{"formula": "CuPt2GaO6", "sg": "C2/m", "xc": "r2SCAN+U", "net magnetic moment μ [μ_B/atom]": 0.00}
{"formula": "monoclinic palladium pyrophosphate (Pd2P2O7)", "sg": "C2/c, #15", "case": "(001) facet", "xc": "r2SCAN", "ionization potential [eV]": 6.97}
{"formula": "triclinic C10H8B2F2", "sg": "P-1, #2", "xc": "r2SCAN+D4", "calculated density [g/cc]": 1.42, "energy above the convex hull of competing phases [meV atom⁻¹]": 263}
{"formula": "hexagonal DyIr3Be2", "sg": "P6/mmm, #191", "xc": "r2SCAN", "cell volume per atom [Å³ per atom]": 14.3}
{"formula": "Rb2HgZn2GeTe6", "sg": "P21", "xc": "r2SCAN+rVV10", "largest eigenvalue of κ_lat (r2SCAN, phonon BTE, T = 300 K) [W m⁻¹ K⁻¹]": 0.35}
{"formula": "K2FeO4", "sg": "Pnma", "xc": "r2SCAN", "QS of ⁵⁷Fe [mm/s]": 0.06}
{"formula": "CuNi6O12", "sg": "C2/m", "case": "double counting: following, bands: pbesol, kelvin: 600", "xc": "PBEsol+DMFT at 600 K", "relative change in resistivity for a tenfold reduction in the assumed scattering rate [%]": 45, "thermoelectric power factor S²σ of the paramagnetic phase at 600 K from DMFT [μW/(cm K²)]": 11.7, "paramagnetic DMFT electronic thermal conductivity at 600 K [W m⁻¹ K⁻¹]": 3.7}
{"formula": "monoclinic NaSc2Te4", "sg": "P2/m, #10", "xc": "r2SCAN", "E_form [eV atom⁻¹]": -1.26}
{"formula": "monoclinic TiTa3S8", "sg": "P2/m, #10", "xc": "vdW-DF-cx", "E_form [eV atom⁻¹]": -1.19}
{"formula": "orthorhombic MgNb2Co3Sb3", "sg": "Imm2, #44", "case": "temperature: 600, bands: hse06, carriers: holes, doping: 19", "xc": "phonons at Γ and the response to a field (r2SCAN)", "ε_s (AMSET input)": 29.4, "effective polar optical phonon energy [meV]": 37}
{"formula": "triclinic Cu2InAlSeS3", "sg": "P1, #1", "xc": "HSE06", "calculated energy band gap [eV]": 1.91}
{"formula": "LiCuSb", "sg": "F-43m", "xc": "r2SCAN", "resistivity ρ at 300 K [micro-ohm cm]": 8.2}
{"formula": "orthorhombic Lu8Zr5O22", "sg": "Amm2, #38", "xc": "r2SCAN0, of the electrons alone, at long wavelengths", "refractive index": 1.795, "birefringence Δn": 0.057}
{"formula": "hexagonal NaNbO2", "sg": "P6_3/mmc, #194", "xc": "r2SCAN+rVV10", "E_form [eV atom⁻¹]": -2.52}
{"formula": "triclinic Mg5Ga6O14", "sg": "P-1, #2", "xc": "HSEsol", "cell volume per atom [Å³ per atom]": 9.8}
{"formula": "romarchite (tin monoxide)", "case": "temperature: 900, bands: hse06, carriers: electrons, doping: 19", "xc": "AMSET without the carriers' screening of phonons (r2SCAN's bands fitted to HSE06's, with spin-orbit coupling)", "AMSET-predicted Seebeck coefficient α at 900 K for 10¹⁹ cm⁻³ electron doping [μV/K]": -327, "AMSET-calculated power factor (PF) at 900 K, maximised over electron concentration [μW/(cm K²)]": 9.6, "n-type PF_max at 900 K (AMSET, best axis) [μW/(cm K²)]": 11.4, "thermoelectric power factor (PF) anisotropy ratio, best/worst axis, with electron doping optimised for the best axis (AMSET, T = 900 K)": 1.8, "maximum n-type thermoelectric figure of merit at 900 K for an assumed κ_L": 0.49}
{"formula": "SrAg2TiS4", "sg": "I-42m", "xc": "r2SCAN", "net magnetic moment μ [μ_B/atom]": 0.00}
{"formula": "monoclinic Ni3Mo5Si6N12F12", "sg": "Pm, #6", "xc": "r2SCAN+rVV10", "shear modulus μ [GPa]": 50, "elastic modulus [GPa]": 126}
{"formula": "tetragonal Tl2In2Ga2Te9", "sg": "P-4, #81", "case": "temperature: 600, bands: hse06, carriers: electrons, doping: 19", "xc": "derived from AMSET without the carriers' screening of phonons (r2SCAN's bands fitted to HSE06's, with spin-orbit coupling), and from the phonons' Boltzmann equation (r2SCAN+rVV10)", "figure of merit zT at 600 K and optimal electron doping, with κ_l scaled from its 300 K value": 1.44}
{"formula": "gamma-lithium beryllium silicate", "xc": "r2SCAN", "lattice thermal conductivity along the a axis at room temperature from the Boltzmann transport equation with r2SCAN [W m⁻¹ K⁻¹]": 13.49, "component of the lattice thermal conductivity tensor along b at room temperature (DFT-r2SCAN, BTE) [W m⁻¹ K⁻¹]": 12.60, "κ_ph ∥ c (300 K, BTE, r2SCAN) [W m⁻¹ K⁻¹]": 17.11, "phonon mean-free-path at a normalised accumulated thermal conductivity of 0.5 at room temperature (Peierls–Boltzmann equation, r²SCAN) [nm]": 74.1, "average lattice thermal conductivity κ_L at room temperature without isotope scattering (Boltzmann transport equation, r2SCAN) [W m⁻¹ K⁻¹]": 14.52, "four-phonon contribution to the total scattering rate of heat-carrying phonons at room temperature (BTE, r2SCAN) [%]": 4.7}
{"formula": "Pt2OS", "sg": "P-4m2", "xc": "r2SCAN with the gap of HSE06, with independent particles", "extinction coefficient k of the film at 193 nm": 1.73, "193 nm refractive index (RI) of the film": 2.04}
{"formula": "orthorhombic Cs3Au7 (110) surface", "sg": "Cmmm, #65", "xc": "r2SCAN+rVV10", "E_vac − E_F [eV]": 2.43}
{"formula": "orthorhombic BaZnBr4", "sg": "Pnna, #52", "xc": "r2SCAN", "calculated energy band gap [eV]": 4.42}
{"formula": "orthorhombic Li13I17", "sg": "Fmm2, #42", "xc": "r2SCAN+D4", "E_form [eV atom⁻¹]": -1.16}